Computed values

When Sr2Y2(CN2)5 (C2/m) is calculated with HSE, the computed bandgap energy is 3.33 eV.
We ran DD-RSH-CAM with spin-orbit coupling on ScSeCl (Pmmn) and found that its computed bandgap energy is 2.92 eV.
When CuZn2GaTe4 (Pmn21) is calculated with HSE, the computed bandgap energy is 1.75 eV.
We ran HSE on lithium pertechnetate (P-1) and found that its computed bandgap energy is 4.79 eV.